First-principles data

SnO2 (P42/mnm) with I on 2.08% of the O sites (1.1×10²¹ cm⁻³) (periodic array of neutral dopants, at the undoped r2SCAN lattice, site symmetry m, no spin-orbit coupling) was studied in TASK on r²SCAN geometries (remark: not checked against measurements; another form is close in energy, and other methods may prefer it), where its calculated average position of the impurity-derived gap band with respect to the valence band top equals 0.29 eV, its calculated bottom of the impurity band in the band gap, measured from the valence band maximum equals 0.14 eV, its calculated E_top − E_VBM for the impurity band in the gap equals 0.44 eV, its degree of filling of the impurity band in the forbidden gap equals 100 %, its percentage iodine character of the dopant-induced band in the gap equals 26 % and its projection of the in-gap impurity band onto the atoms adjacent to I equals 4 %.